Crystal & Space group & System & Functional & Remark & Equilibrium activation energy of diffusion by Ru vacancies, from its most stable site (Ru-rich) [eV] & Equilibrium activation energy of diffusion by Al vacancies, from its most stable site (Ru-rich) [eV] & Equilibrium activation energy of diffusion by Ru vacancies, from its most stable site (Al-rich) [eV] & Equilibrium activation energy of diffusion by Al vacancies, from its most stable site (Al-rich) [eV] \\
\hline
RuAl & Pm-3m & Cu impurity, rich limits set by the pure elements or spontaneous vacancies, ignoring other compounds & RPBE on r2SCAN geometries & the same calculation in r2SCAN missed its lab check; this route is in doubt & 3.65 & 5.79 & 2.39 & 9.59 \\